Calculated properties

[DFT (r2SCAN)] Sr2NiPtAl4 intermetallic (space group No. 38): width of hyperbolic range = 0.00 eV, mean interband ε2 from 800 to 2500 nm = 31
[hybrid DFT (HSE06)] Co3MnSe4 (cobalt manganese selenide) (space group No. 215): calculated least direct gap = 1.83 eV
[DFT (r2SCAN)] ordered K0.5Na0.5F (space group No. 166): electron density of states mass = 0.55 m_e, effective density of conduction states at 300 K = 1e+19 per cm³, distance to the next conduction band = 2.84 eV, hole mass = 7.0 m_e, hole density of states mass = 8.3 m_e, effective density of valence states at 300 K = 6e+20 per cm³
[DFT (r2SCAN)] Ba2Cu4InGe3 (barium copper indium germanide) (space group No. 115): reflectance (450 nm) = 35 %, reflectance (550 nm) = 47 %, reflectance (633 nm) = 56 %, reflectance (650 nm) = 56 %
[DFT (r2SCAN)] Hf2NiZn3 intermetallic (space group No. 25): reflectance (450 nm) = 47 %, reflectance (550 nm) = 48 %, reflectance (633 nm) = 52 %, reflectance (650 nm) = 52 %
[hybrid DFT (HSE06)] double perovskite NaLa2RuO6: calculated band gap = 2.73 eV
[r²SCAN+rVV10] FeTa2Se6 (iron tantalum selenide) (space group No. 12): states at Fermi level with spin-orbit coupling = 0.17 per eV per atom
[r²SCAN+U] RbMnScF6 (rubidium manganese scandium fluoride) (space group No. 149): electrons per atom (filled shells, Rb 4p) = 6.0, band centre from the valence band top (filled shells, Rb 4p) = -8.85 eV, electrons per atom (filled shells, Mn 3d) = 5.1, band centre from the valence band top (filled shells, Mn 3d) = -1.57 eV, electrons per atom (filled shells, Sc 3d) = 1.0, band centre from the valence band top (filled shells, Sc 3d) = -4.61 eV
[DFT (r2SCAN)] Hf2TaC2 (hafnium tantalum carbide) (space group No. 15): shear modulus = 139 GPa, Young's modulus = 340 GPa, Poisson ratio = 0.22, density = 13.1 g/cm³, hydrostatic bulk modulus = 203 GPa, universal anisotropy index = 0.34
[DFT (r2SCAN)] Ag1 Ba1 C2 O6 (space group No. 15): calculated least direct gap = 0.55 eV
[DFT (r2SCAN)] Mg3Ni4P4 (magnesium nickel phosphide) (space group No. 71): resistivity times mean free path along worst axis = 26.9 ×10⁻¹⁶ Ω m²
[r²SCAN+U] YFeF5 (yttrium iron fluoride) (space group No. 15): electrons per atom (filled shells, Y 4d) = 0.9, band centre from the valence band top (filled shells, Y 4d) = -5.77 eV, electrons per atom (filled shells, Fe 3d) = 6.1, band centre from the valence band top (filled shells, Fe 3d) = -3.18 eV, electrons per atom (filled shells, F 2p) = 5.6, band centre from the valence band top (filled shells, F 2p) = -5.18 eV
[DFT (r2SCAN)] Mg4Pd2Ga3 intermetallic (space group No. 12): absorption of a small sphere in water (400 to 700 nm) = 18 μm²/μm³, absorption of a small sphere in water (700 to 1350 nm) = 3.9 μm²/μm³
[r²SCAN shifted to the HSE06 gap] Ge1 O5 Rb1 Sb1 (space group No. 33): refractive index at long wavelengths = 1.72, electronic permittivity = 2.97, refractive index at 589 nm = 1.75, birefringence at long wavelengths = 0.008, birefringence at 589 nm = 0.007, Abbe number = 44
[DFT (r2SCAN)] Sr2Ni3RhSb4 (space group P-4m2): absorption of a small sphere in water (400 to 700 nm) = 24 μm²/μm³, absorption of a small sphere in water (700 to 1350 nm) = 7.9 μm²/μm³
[DFT (r2SCAN)] Ti2Pt3Cu3 intermetallic (space group No. 155): states at the Fermi level per eV per atom of its element (Ti 3d) = 0.67, states at the Fermi level per eV per atom of its element (Pt 5d) = 0.22, states at the Fermi level per eV per atom of its element (Cu 3d) = 0.092
[DFT (r2SCAN)] Ca2RhAu intermetallic (space group No. 123): nearest neighbours (Ca–Au) = 3.03 Å, nearest neighbours (Ca–Rh) = 3.03 Å
[DFT (r2SCAN)] Fe4BiSb12 (iron bismuth antimonide) (space group No. 204): sizes of spin moments (with spin-orbit coupling, Fe) = 1.86 μB
[r²SCAN shifted to the HSE06 gap] K2Dy4Cu4S9 (space group C2/m) (remark: 4f levels left out): calculated onset above band gap = 1.11 eV, onset of direct absorption at 10 per μm = 3.37 eV, direct absorption at 589 nm = 0.20 per μm, efficiency of an ideal solar cell 0.5 μm thick by direct absorption = 8.7 %
[DFT (r2SCAN)] LaPd9Cu3 (space group C2/m): nearest neighbours (Cu–Cu) = 2.52 Å, nearest neighbours (Pd–Cu) = 2.52 Å, nearest neighbours (La–Pd) = 3.14 Å
[r²SCAN+U] MgZrV2O6 (magnesium zirconium vanadium oxide) (space group No. 1): mean electron effective mass = 20.00 electron masses
[DFT (r2SCAN)] Ca2EuIrO6 (calcium europium iridium oxide) (space group No. 148): site moments (Eu) = 6.07 μB, site moments (Ir) = -0.93 μB, site moments (O) = -0.15 μB
[DFT (r2SCAN)] K2 Na2 Nb2 Nd4 O13 (space group No. 15): mean Bader charge (K) = 0.85 e, mean Bader charge (Na) = 0.87 e, mean Bader charge (Nd) = 2.20 e, mean Bader charge (Nb) = 2.70 e, mean Bader charge (O) = -1.36 e
[DFT (r2SCAN)] Ba2 C1 Ge2 Ru2 (space group No. 12): mean Bader basin volume (Ba) = 27.2 Å³, mean Bader basin volume (Ru) = 20.9 Å³, mean Bader basin volume (Ge) = 25.4 Å³, mean Bader basin volume (C) = 14.0 Å³
[r²SCAN+U] Br1 Ca1 Mn1 O2 (space group No. 12): mean electron effective mass = 1.30 electron masses
[DFT (r2SCAN)] hcp Ru (space group P63/mmc): electrons per atom (filled shells, Ru 4d) = 7.1, band centre from the Fermi level (filled shells, Ru 4d) = -3.28 eV
[DFT (r2SCAN)] Sc2ZrIr intermetallic (space group No. 62): wavelength (dip in reflectance) = 430 nm, reflectance (dip in reflectance) = 41 %
[hybrid DFT (HSE06)] Rb3CdNi2F9 (rubidium cadmium nickel fluoride) (space group No. 164): calculated band gap = 6.02 eV
[DFT (r2SCAN)] Y2Ru3Zn (space group R-3m): field gradient Vzz (Y) = -1.95 ×10²¹ V/m², field gradient's asymmetry (Y) = 0.00, field gradient Vzz (Ru) = -4.68 ×10²¹ V/m², field gradient's asymmetry (Ru) = 0.71, quadrupole coupling size (Ru) = 52.1 MHz, highest NQR line (Ru) = 14.4 MHz
[DFT (r2SCAN)] La3Y2Mg3 (space group Immm): states at the Fermi level per eV per atom of its element (La 5d) = 1.55, states at the Fermi level per eV per atom of its element (La 4f) = 0.15, states at the Fermi level per eV per atom of its element (Y 4d) = 1.32
[DFT (r2SCAN)] Sc4Se3S (space group Cmmm): plasma frequency = 3.54 eV, rms Fermi velocity = 4.31 ×10⁵ m/s, resistivity times mean free path = 18.1 ×10⁻¹⁶ Ω m², lowest plasma frequency = 2.90 eV, highest plasma frequency = 4.24 eV, resistivity times mean free path along best axis = 13.7 ×10⁻¹⁶ Ω m²
[DFT (r2SCAN)] Hf2NiAs2 (space group P63/mmc): unscreened plasma energy of free electrons = 2.41 eV, lowest plasmon = 19.71 eV, sunlight absorbed by an opaque piece = 45 %, daylight through a 10 nm film = 23 %, width of hyperbolic range = 0.00 eV, mean interband ε2 from 800 to 2500 nm = 38